[r²SCAN+rVV10//rev-vdW-DF2] the reaction Ru(Cp)* → Ru* + (Cp)* on Ru(0001) (remark: this method puts whole depositions too far uphill): ΔE of reaction with adsorbates at infinite separation = -0.04 eV
[rev-vdW-DF2] dissociation step *Al(CH3)I → *AlI + *CH3 on the (110) facet of Mo (remark: this method puts whole depositions too far uphill; an adsorbate has partly split; a pose with a barely broken bond is lower): ΔE of reaction with adsorbates at infinite separation = 0.05 eV
[HSE06-D3(BJ)//r²SCAN+rVV10] SiO2(101) (α-cristobalite, 4.9 single silanols/nm²), reaction O-GaMe2* + NH2 → O-GaMe(CH2)* + NH3 (hydrogen abstraction by a radical; following O-H* + GaMe3 → O-GaMe2* + CH4; the grafted Ga is bonded to one O and one OH of the surface), 1.63 nm² surface cell (remark: not checked against measurements): ΔE from infinitely separated reactants to infinitely separated products = -0.30 eV, reaction energy ΔEr before product desorption, referenced to the separated reactants = -0.96 eV, energy of desorption of the volatile reaction product = 0.66 eV